Compound; Symmetry; Method; Remark; Energy relative to the composition-weighted average of In2CTe and In2CS in their R3m forms [meV per atom]
In6C3Te2S; Cm; PBEsol; doubtful: it includes the strain energy of another functional's geometry; 3.758